1. gas-phase protonolysis CpIr(cod) + CH₃OH → Ir(CH₃O)(cod) + CpH, cod: 1,5-cyclooctadiene: PBE0-D3(BJ)//ωB97X-D3(BJ) (remark: the same calculation in ωB97M-V missed its lab check on activation energies; the saddle lies below the separated products) enthalpy of activation at 298 K (singlet pathway, from separated reactants) 101.0 kJ/mol
2. gas-phase ligand-exchange reaction Sn(C₂H₅)Cl₃ + Zn(C₂H₅)₂ → Sn(C₂H₅)₂Cl₂ + Zn(C₂H₅)Cl: PBE0-D3(BJ)//ωB97X-D3(BJ) (remark: not checked against measurements) enthalpy of activation at 298 K (singlet pathway, from separated reactants) 16.6 kJ/mol
3. gas-phase oxidative addition Ir(EtCp)(CO) + H2O → IrH(EtCp)(OH)(CO): PBE0-D3(BJ)//ωB97X-D3(BJ) (remark: the same calculation in ωB97M-V missed its lab check on activation energies; strong spin-orbit coupling is left out) ΔH‡ (298 K, triplet path, vs. separated reactants) 116.5 kJ/mol
4. gas-phase conversion of AlH(CH₃)Cl to AlH₂Cl via protonolysis by H₂ with release of CH₄: ωB97M-V//ωB97X-D3(BJ) (remark: this method missed its lab check on activation energies) enthalpy of activation at 298 K (singlet pathway, from separated reactants) 125.8 kJ/mol
5. abstraction reaction AlCl₃ + GeH₃ → AlCl₂ + GeH₃Cl in the gas phase: CCSD(T)//ωB97X-D3(BJ) (remark: the same calculation in ωB97M-V missed its lab check on activation energies; its basis overbinds saddles with such heavy atoms, so the barrier is probably too low) Δ‡H at 298 K (doublet PES, referenced to separated reactants) 89.0 kJ/mol
6. gas-phase ligand-exchange reaction BCl(CH₂CH₃)₂ + Zn(C₂H₅)₂ → B(CH₂CH₃)₃ + Zn(C₂H₅)Cl: r2SCAN-D4//ωB97X-D3(BJ) (remark: not checked against measurements) enthalpy of activation at 298 K (singlet pathway, from separated reactants) -1.7 kJ/mol
7. abstraction reaction Ti(CH₃)Cl₃ + OH → Ti(CH₂)Cl₃ + H₂O in the gas phase: PBE0-D3(BJ)//ωB97X-D3(BJ) (remark: the same calculation in ωB97M-V missed its lab check on activation energies) Δ‡H at 298 K (doublet PES, referenced to separated reactants) -9.4 kJ/mol
8. gas-phase ligand-exchange reaction HfF₄ + SiH(CH₃)₃ → HfHF₃ + SiF(CH₃)₃: ωB97M-V//ωB97X-D3(BJ) (remark: not checked against measurements) enthalpy of activation at 298 K (singlet pathway, from separated reactants) 72.2 kJ/mol
9. gas-phase protolysis YCp3 + N2H4 → Y(NH2NH)Cp2 + CpH: PBE0-D3(BJ)//ωB97X-D3(BJ) (remark: the same calculation in ωB97M-V missed its lab check on activation energies; the saddle lies below the separated products) enthalpy of activation at 298 K (singlet pathway, from separated reactants) 37.5 kJ/mol
10. the gas-phase oxygen transfer Ru(CO)3 + N2O → RuO(CO)3 + N2: PW6B95-D3(BJ)//ωB97X-D3(BJ) (remark: the same calculation in ωB97M-V missed its lab check on activation energies; spin-contaminated; a far lower saddle may exist) enthalpy of activation at 298 K (singlet pathway, from separated reactants) 9.9 kJ/mol
11. gas-phase ligand-exchange reaction MoH(O)₂Br + SiH₄ → MoH₂(O)₂ + SiH₃Br: ωB97M-V//ωB97X-D3(BJ) (remark: not checked against measurements) enthalpy of activation at 298 K (singlet pathway, from separated reactants) 82.9 kJ/mol
12. the gas-phase protolysis WH2Cp2 + (CH3)3CNH2 → WH((CH3)3CNH)Cp2 + H2: ωB97M-V//ωB97X-D3(BJ) (remark: this method missed its lab check on activation energies) enthalpy of activation at 298 K (singlet pathway, from separated reactants) 267.6 kJ/mol
13. gas-phase conversion of W(OH)₂Cl₃ to W(OH)₃Cl₂ via protonolysis by H₂O with release of HCl: PBE0-D3(BJ)//ωB97X-D3(BJ) (remark: the same calculation in ωB97M-V missed its lab check on activation energies; the saddle lies below the separated products; strong spin-orbit coupling is left out) Δ‡H at 298 K (doublet PES, referenced to separated reactants) 2.8 kJ/mol
14. gas-phase oxidative addition MoCp2 + GeH4 → MoH(GeH3)Cp2: r2SCAN-D4//ωB97X-D3(BJ) (remark: the same calculation in ωB97M-V missed its lab check on activation energies) ΔH‡ (298 K, triplet path, vs. separated reactants) 30.5 kJ/mol
15. gas-phase ligand-exchange reaction NiHCl + SiH₄ → NiH₂ + SiH₃Cl: r2SCAN-D4//ωB97X-D3(BJ) (remark: not checked against measurements; the saddle lies below the separated products) ΔH‡ (298 K, triplet path, vs. separated reactants) 27.7 kJ/mol
16. gas-phase conversion of GeCl₃OCH₃ to GeCl₂(OCH₃)₂ via protonolysis by CH₃OH with release of HCl: ωB97M-V//ωB97X-D3(BJ) (remark: this method missed its lab check on activation energies) enthalpy of activation at 298 K (singlet pathway, from separated reactants) 55.9 kJ/mol